DFT results

formula & space group & system & method & density of states within about 0.2 eV of the Fermi level [states/eV per atom] \\
\hline
TiMo$_8$ & C2/m & (0 1 0) surface, 6.6 Å film & PBEsol & 1.038 \\